Simulation summary

Crystal & Space group & Case & Functional & Calculated bandgap [eV] \\
\hline
MnIr3 & Pm-3m & (111) surface, 8.7 Å film & PBEsol+DMFT & 0.00 \\